Computed values

* adsorbate-free hexagonal La2O3(0001), F atom (in F4S; bonded to S, and to La of the surface; F-S 1.58 Å, F-surface La 3.00 Å) of reacted SF6 (split into F4S (on La) and 2 × F (on La)), at a coverage of 0.83/nm²: PBEsol ΔSCF on r2SCAN+rVV10 geometries (remark: its lab check passed, but had no case like this; other products may be lower; a little less sure, as it converged slowly) F 1s binding energy (referenced to the vacuum level of the adsorbate-free surface, calibrated to one measured line) 692.92 eV
* fluorinated (-111) surface of monoclinic HfO2 with 18.3 F atoms per nm², surface F atom (bonded to Hf; 0.5 Å below the adsorbate-free surface's top heavy atom) beside intact adsorbed H2S, at a coverage of 0.76/nm²: r2SCAN ΔSCF on r2SCAN+rVV10 geometries (remark: its lab check passed, but had no case like this; the surface is metastable, as it has a lower form; a bond of the surface opens) F 1s binding energy (referenced to the vacuum level of the adsorbate-free surface, calibrated to one measured line) 691.15 eV